Simulation summary

| Compound | Space group | System | Functional | Remark | Result |
|---|---|---|---|---|---|
| MgCr2Pt9 | No. 123 | (113) slab | RPBE | - | ΔE_O (RPBE) 0.30 eV; ΔE_CO* (RPBE) -1.48 eV; RPBE adsorption energy difference ΔE_O − ΔE_CO 1.78 eV |
| Na9Ir8O24 | R-3 | (0001) surface | RPBE | relaxed again to a volume 9% larger than its try's | ΔE_O (RPBE) 3.07 eV; ΔE_OOH* (RPBE) 4.30 eV; RPBE adsorption energy difference ΔE_O − ΔE_OOH -1.23 eV |
| Cu3SeBr2 | Imm2 | (010) surface, slab: large | RPBE | relaxed again to a volume 10% larger than its try's | ΔE_O (RPBE) 2.36 eV; ΔE_OOH* (RPBE) 4.44 eV; RPBE adsorption energy difference ΔE_O − ΔE_OOH -2.08 eV |
| TmTcN2 | No. 62 | (103) slab | RPBE | - | ΔE_O (RPBE) -1.27 eV |
| Ag2GaAl2C | No. 164 | (0001) slab, slab: large | RPBE | - | ΔE_O (RPBE) 1.92 eV |
| CsTa13Nb8Si14N42 | P-6 | (0001) surface, slab: large | RPBE | - | ΔE_O (RPBE) 1.49 eV |
| LaPd5Si | No. 123 | (001) slab | RPBE | - | ΔE_O (RPBE) -1.09 eV; ΔE_CO* (RPBE) -1.09 eV; RPBE adsorption energy difference ΔE_O − ΔE_CO 0.00 eV |
| Pd9Au2Hg2InSb2 | No. 65 | (010) slab | RPBE | - | ΔE_O (RPBE) 2.73 eV; ΔE_OOH* (RPBE) 4.30 eV; RPBE adsorption energy difference ΔE_O − ΔE_OOH -1.56 eV |
| FeCo2Ni2 | No. 123 | (115) slab | RPBE | - | ΔE_O (RPBE) -0.14 eV |
| In5Se | No. 12 | - | RPBE | relaxed again to a c axis 7% longer than its try's | ΔE_O (RPBE) 0.44 eV; ΔE_CO* (RPBE) -0.03 eV; RPBE adsorption energy difference ΔE_O − ΔE_CO 0.47 eV |
| Pd2Cu8AgAu13 | No. 65 | (001) slab, slab: large | RPBE | - | ΔE_O (RPBE) 2.37 eV; ΔE_OOH* (RPBE) 4.36 eV; RPBE adsorption energy difference ΔE_O − ΔE_OOH -1.99 eV |
| KIr2B2 | No. 139 | (001) slab | RPBE | - | ΔE_O (RPBE) -1.31 eV; ΔE_CO* (RPBE) -0.70 eV; RPBE adsorption energy difference ΔE_O − ΔE_CO -0.61 eV |
| Co3Bi2S2 | I213 | (110) surface | RPBE | relaxed again to a volume 11% larger than its try's | ΔE_O (RPBE) 0.46 eV; ΔE_CO* (RPBE) -1.99 eV; RPBE adsorption energy difference ΔE_O − ΔE_CO 2.44 eV |
| BiIn2Te4 | No. 87 | (100) slab | RPBE | relaxed again to an a axis 9% longer than its try's | ΔE_O (RPBE) 1.14 eV; ΔE_CO* (RPBE) -0.05 eV; RPBE adsorption energy difference ΔE_O − ΔE_CO 1.19 eV |
| CuZnTi4N3 | No. 156 | (0001) slab | RPBE | - | ΔE_O (RPBE) 0.03 eV; ΔE_CO* (RPBE) -0.72 eV; RPBE adsorption energy difference ΔE_O − ΔE_CO 0.75 eV |
| Pt4AlSn3Te4 | P1 | (010) surface, slab: large | RPBE | - | ΔE_O (RPBE) 0.76 eV; ΔE_CO* (RPBE) -0.71 eV; RPBE adsorption energy difference ΔE_O − ΔE_CO 1.47 eV |